DFT results

Mg at the Σ3 (111)[1-10] STGB in bcc Mo (taking the place of molybdenum atoms, 1.45 solute atoms per square nanometre) was studied in r2SCAN + Landauer transport (remark: this method missed its lab check on pure metals' clean boundaries; may not be converged), where its impurity-induced excess boundary resistance (resistance × area) equals 0.023 fΩ m², its specific resistance equals 0.809 fΩ m², its average probability of electron reflection equals 49.5 % and its Landauer conductance per unit cross-sectional area equals 0.6116 ×10¹⁵ S/m².